DFT results

bare Cu(111) versus amorphous SiO2 with 4.1 OH per nm², initial uptake of dichlorobis(cyclopentadienyl)hafnium after the inhibitor acetic acid (100 Pa; a layer with a one-molecule gap in each cell wherever it stays), precursor at 10 Pa / transition-state theory on rev-vdW-DF2//r2SCAN+rVV10 (no better than guessing on published processes) (remark: this method missed its lab check on sticking probabilities; first steps on ideal surfaces, not a film's selectivity; one patch of a glass that a learned potential made; the reference surface relaxed to a lower form; the slab has a lower form; this approach missed its lab check on selectivity; uptake on Cu(111) may be too low; uptake on SiO2 may be too high) / base-10 logarithm of the uptake rate on Cu(111) relative to SiO$_2$ at 150 °C -6.8